1. ordered LaPd2Sn0.5Si1.5 (#115): r2SCAN meta-GGA unscreened plasma energy of free electrons 4.75 eV, least unscreened plasma energy over polarisations 3.49 eV, lowest plasmon 14.20 eV, plasmonic quality −ε1/ε2 at 633 nm 0.18, sunlight absorbed by an opaque piece 41 %, daylight through a 10 nm film 35 %
2. ZrFeSi2 (Pnma): r2SCAN meta-GGA unscreened plasma energy of free electrons 1.88 eV, least unscreened plasma energy over polarisations 0.97 eV, lowest plasmon 19.76 eV, sunlight absorbed by an opaque piece 47 %, daylight through a 10 nm film 17 %, width of hyperbolic range 0.00 eV